Computed values

r²SCAN run on ZrCu2Ga in Fm-3m finished: density of states within about 0.2 eV of the Fermi energy = 0.278 states/eV per atom, mean Fermi speed = 7.955 10⁵ m/s, Drude ħω_p (rms average over x, y and z) = 5.547 eV, directionally averaged resistivity–mean free path product = 12.39 10⁻¹⁶ Ω m²
r2SCAN+SOC run on Sn5Ge4Si in Imm2, at 2 GPa finished: density of states within about 0.2 eV of the Fermi energy = 0.044 states/eV per atom
OFR2 run on MnIrGa in I4mm (remark: not the ground state) finished: density of states within about 0.2 eV of the Fermi energy = 0.631 states/eV per atom, mean Fermi speed = 3.139 10⁵ m/s, spin polarization P close to the Fermi level = 48.61 %, highest spin moment of any atom = 1.502 Bohr magnetons
r2SCAN+SOC run on SrLa2Al2 in Cmmm finished: density of states within about 0.2 eV of the Fermi energy = 1.108 states/eV per atom